- freestanding HfO$_{2}$ membrane with (011) faces and 8 cation layers, derived from the polar oIII polymorph (Pca2_1), polar axis c, at +1.5% biaxial strain, with 1 × (OH⁻ added on the positive face and H⁺ added on the negative face) per 38 Å² cell: LDA on r2SCAN+rVV10 geometries (remark: not checked against measurements; the bare film is only metastable) energy of reaction of the pristine film with H$_{2}$O, per charge pair formed on its faces (negative if exothermic) -2.837 eV
- freestanding Hf$_{0.5}$Zr$_{0.5}$O$_{2}$ membrane with (101) faces and 8 cation layers, derived from the polar oIII polymorph (Pca2_1), polar axis c, Hf and Zr in alternate planes, at -3% biaxial strain, with 1 × (OH⁻ added on the positive face and H⁺ added on the negative face) per 35 Å² cell: HSE06 on r2SCAN+rVV10 geometries (remark: not checked against measurements; the bare film is only metastable) energy of reaction of the pristine film with H$_{2}$O, per charge pair formed on its faces (negative if exothermic) -3.338 eV
- a free-standing (001) film of 12 cation layers cut from polar orthorhombic (Pca21) ZrO2, polar axis c, with 1 × (OH⁻ added on the positive face and H⁺ added on the negative face) per 27 Å² cell: one-shot HSE06 on r2SCAN+rVV10 orbitals and geometries (remark: not checked against measurements; rough, as the bare film leaves this phase) energy of reaction of the pristine film with H$_{2}$O, per charge pair formed on its faces (negative if exothermic) -0.546 eV